Task: estimate the DFT-PBEsol result for AlAs on GaAs at −0.4% strain, cation first.
Answer: absolute value of the barrier strain 0.663 %

Q: What does our DFT code (PBE) give for the Sc/AlN/GaN heterostructure with a 12-monolayer barrier and In in plane 3 of the channel under −2.4% strain (remark: planes in order from the GaN)?
A: The 2DEG sheet density is 33.0 10¹²/cm², the mean energy barrier height is 1.70 eV, the smallest out-of-plane buckling of a nitride atomic layer is 0.61 Å, the 2DEG depth z_2DEG is 5.93 Å and the energy spacing of the quantised sub-bands is 1.20 eV.

Q: What does DFT-HSE06 give for cubic Cl6Cs2LiTb (Fm-3m) (remark: 4f levels left out)?
A: The calculated bandgap is 6.37 eV.

Q: What does DFT-r2SCAN give for trigonal Ag2BaS2 (P-3m1)?
A: The calculated bandgap is 1.38 eV.

Q: What does DFT-PBE give for rhombohedral Al3GaThU (R3m)?
A: The density is 8.40 g/cm^3, the E_hull (compound itself excluded from the hull) is 115 meV atom⁻¹, the cohesive energy is 4.50 eV/atom and the DOS at EF is 1.72 per eV per atom.

Task: estimate the DFT-HSE06 result for rhombohedral Na2O6TeTi (R3).
Answer: calculated minimum direct energy gap 4.51 eV

Task: estimate the DFT-r2SCAN result for h-MgO (P63/mmc).
Answer: self-trapping energy EST of a hole 0.36 eV and ε_STH − ε_VBM 1.39 eV

Task: estimate the DFT-r2SCAN result for monoclinic CdK2O7P2 (C2/c).
Answer: net magnetic moment μ 0.00 μB/atom

Q: What does DFT-r2SCAN give for hexagonal ClISn (P63mc)?
A: The density is 4.23 g/cm^3, the E_hull (compound itself excluded from the hull) is 50 meV atom⁻¹ and the cohesive energy is 2.73 eV/atom.

Task: estimate the the study of a defect (r²SCAN+rVV10, against HSE06's band edges) result for Na on Sr's site in Sr2NI (R-3m).
Answer: formation energy of the defect with the Fermi level at mid-gap, under growth conditions that favour it 1.15 eV and defect emission peak energy 1.71 eV

Q: What does DFT-r2SCAN give for orthorhombic GeRhSr (Pnma)?
A: The density is 7.02 g/cm^3, the E_hull (compound itself excluded from the hull) is 109 meV atom⁻¹, the cohesive energy is 4.35 eV/atom and the DOS at EF is 0.54 per eV per atom.

Task: estimate the DFT-r2SCAN result for trigonal O6SbTiTl (P312).
Answer: net magnetic moment μ 0.00 μB/atom

Task: estimate the B3LYP-D3(BJ) energies with OrbMol vibrations in transition-state theory result for B(CC(F)(F)F)Cl2 (T = 100 °C).
Answer: log₁₀ of the selectivity S for oxide -5.45

Q: What does r²SCAN+rVV10 give for tetragonal CdHf2 (I4/mmm) (non-spin-polarized)?
A: The calculated bandgap is 0.00 eV.

Q: What does DFT-r2SCAN give for hexagonal GaIr3Sc2 (P63/mmc)?
A: The density is 12.45 g/cm^3, the E_hull (compound itself excluded from the hull) is 48 meV atom⁻¹, the cohesive energy is 6.28 eV/atom and the DOS at EF is 0.43 per eV per atom.

Q: What does r²SCAN+rVV10 give for the (112) surface of CaPtBe (I41md)?
A: The surface energy γ is 1.15 J/m2.

Task: estimate the DFT code (r²SCAN) result for magnesium-doped GaAs containing 40 mol% GaP, with a dopant concentration of 10^18.27 cm⁻³, after growth in 10^−1 bar of hydrogen at 1000 °C and anion share 0.65 followed by annealing at 475 °C.
Answer: log₁₀ of the hole density in cm⁻³ 18.20, log10 of the compensating charge concentration in cm⁻³ 14.21 and thermodynamic supersaturation -0.595 eV

Q: What does DFT-r2SCAN give for tetragonal EuOs2P2 (I4/mmm)?
A: The formation enthalpy is -0.79 eV/atom.

Q: What does DFT-r2SCAN give for tetragonal Mo5Sn (P4/nmm)?
A: The density is 9.59 g/cm^3, the E_hull (compound itself excluded from the hull) is 98 meV atom⁻¹, the cohesive energy is 5.14 eV/atom and the DOS at EF is 0.63 per eV per atom.

Q: What does r²SCAN+rVV10 give for orthorhombic HfO4Pb (Cmmm)?
A: The E_hull (compound itself excluded from the hull) is 39 meV atom⁻¹.

Task: estimate the VASP (PBEsol with hybrid band edges) result for GaAs with 10^17.2 zinc dopant atoms per cubic centimetre, synthesized at 550 °C with the anion share set to 0.3.
Answer: log₁₀ of the hole density in cm⁻³ 17.17, acceptor depth 0.0223 eV and thermodynamic supersaturation -0.568 eV

Q: What does HISS give for Al2MgO4 spinel (Fd-3m)?
A: The HISS-predicted energy gap is 8.37 eV and the calculated smallest vertical gap relative to the band gap Eg, both from HISS is 0.01 eV.

Q: What does DFT-r2SCAN give for the (100) surface of Ca4Cu3Si3 (P21/m)?
A: The WF is 2.50 eV.

Task: estimate the VASP (PBEsol with hybrid band edges) result for tantalum-doped WS2 containing 30 mol% MoS2, with a dopant concentration of 10^20.6 cm⁻³, grown at 1100 °C and anion share 0.7.
Answer: log₁₀ of the hole density in cm⁻³ 20.60 and thermodynamic supersaturation 0.0160 eV